DFT results

Compound, System, Method, Remark, Result
bare TiN(100) slab, "reaction PhPO3H2 → C6H6O3P* + H* (by O-H scission, with the H going to the surface's N; PhPO3H2 = phenylphosphonic acid), 1.16 nm² supercell", rev-vdW-DF2//r²SCAN+rVV10, not checked against measurements, reaction energy (from the separated reactants to the adsorbed products) -2.61 eV
silicon (100) surface in the 2×1 reconstruction with one hydrogen atom at each end of every dimer, "etch step (*Si)SiBr3 + HBr(g) → *SiH + SiBr4(g) (HBr breaking the last Si-Si back bond; once the site has reacted with 2 HBr), 1.18 nm² surface cell", RPBE//r²SCAN+rVV10, not checked against measurements; may include the relief of strain in an etched pit, "reaction energy (from the separated reactants to the separated products) -1.82 eV; reaction energy (from the separated reactants to the adsorbed products, before desorption) -1.50 eV; desorption energy of the gaseous product -0.32 eV"
Ta(110) with 4.9 Cl per nm² on its terrace, "etch step *TaCl4 + *Cl → TaCl5(g) (the Ta is an adatom, and takes Cl from the terrace), 1.23 nm² cell", rev-vdW-DF2//r²SCAN+rVV10, not checked against measurements; its electronic state is in doubt, reaction energy (to the adsorbed product in its lowest form found) 0.89 eV; desorption energy of the gaseous product (from its lowest adsorbed form found) 3.73 eV
Mo(110) with 3.6×10¹⁴ cm⁻² F adsorbed on the terrace, "etch step *MoOF2 + *F → MoOF3(g) (the Mo is an adatom, and takes F from the terrace), 1.12 nm² surface cell", r²SCAN+rVV10, not checked against measurements; the open-shell product is less sure, reaction energy (to the separated products) 4.76 eV; desorption energy of the gaseous product (from its lowest adsorbed form found) 4.54 eV